Calculated properties

PBE+D3(BJ) predicts that WS$_2$ in No. 194 has a lowest zone-centre optic mode frequency (negative when imaginary) of 30.19 cm^-1 and a mean clamped-ion dielectric constant of 11.61. In experiments on WS2 (3R, R3m), the electronic permittivity is 6.8 (along c, 77 K, derived from reflectance at 0.83 um, liquid-nitrogen temperature).

GGA-PBE predicts that wurtzite AlAs in P63mc (+3% biaxial strain in the (0001) plane) has a lowest zone-centre optic mode frequency (negative when imaginary) of 71.46 cm^-1.

PET-MAD-S 1.6 (machine-learned potential) predicts that In$_2$Ga$_3$AlSb$_6$ in No. 156 has a lowest zone-centre optic mode frequency (negative when imaginary) of 24.94 cm^-1.

GGA-PBEsol predicts that ZrSiO$_4$ in No. 216 (with the lattice vectors of GeSiO$_4$) has a lowest zone-centre optic mode frequency (negative when imaginary) of -321.6 cm^-1.

GGA-PBEsol gives rock-salt ZnO ((001) in-plane biaxial strain of -0.8%) a lowest zone-centre optic mode frequency (negative when imaginary) of 197.6 cm^-1, a mean clamped-ion dielectric constant of 5.386, a directionally averaged long-wavelength refractive index of 2.321 and a birefringence (n$_e$ − n$_o$) of 0.001. Experimentally, unstrained ZnO (P63mc) has a refractive index of 2.01 (average index). Experimentally, unstrained ZnO (hexagonal, P63mc) has a size of the birefringence of 0.016 (at 589 nm). Experimentally, unstrained ZnO (wurtzite, P63mc) has an electronic permittivity of 3.7 (298 K).

GGA-PBEsol gives GaP in No. 166 ((11$\bar{2}$0) in-plane biaxial strain of -1%) a lowest zone-centre optic mode frequency (negative when imaginary) of 65.71 cm^-1.

GGA-PBEsol predicts that Ga$_2$CS in No. 160 has a lowest zone-centre optic mode frequency (negative when imaginary) of 98.29 cm^-1.

GFN1-xTB (tight binding) predicts that Ge2Si5C5 in P3m1 (remark: doubtful: it relaxed to a cell whose proportions differ from the given one's by over 8%) has a lowest zone-centre optic mode frequency (negative when imaginary) of -42.79 cm^-1.

GFN1-xTB (tight binding) gives CuPt-ordered InGaP$_2$ a lowest zone-centre optic mode frequency (negative when imaginary) of 53.91 cm^-1.

GGA-PBE gives GeSi$_2$O$_6$ in No. 5 (+3% strain along [100], no Poisson relaxation) a lowest zone-centre optic mode frequency (negative when imaginary) of 104.5 cm^-1.

MACE-MPA-0 (machine-learned potential) predicts that TaSi$_5$C$_6$ in No. 156 has a lowest zone-centre optic mode frequency (negative when imaginary) of 75.45 cm^-1.

GGA-PBE predicts that WC-type NbN (pressure: 10 GPa) has a lowest zone-centre optic mode frequency (negative when imaginary) of 531.7 cm^-1.

GGA-PBE gives ScRuCd$_2$ in No. 225 a lowest zone-centre optic mode frequency (negative when imaginary) of 102.9 cm^-1.

PET-MAD-S 1.6 (machine-learned potential) predicts that Li2CuSb in Fm-3m has a lowest zone-centre optic mode frequency (negative when imaginary) of -51.55 cm^-1.

PET-OMat-S (machine-learned potential) predicts that BaLaNi$_2$S$_6$ in No. 225 has a lowest zone-centre optic mode frequency (negative when imaginary) of -126.8 cm^-1.

SevenNet-0 (machine-learned potential) gives L10 NiFe in No. 123 (ε_[001] = +1.6%, uniaxial) a lowest zone-centre optic mode frequency (negative when imaginary) of 167.3 cm^-1.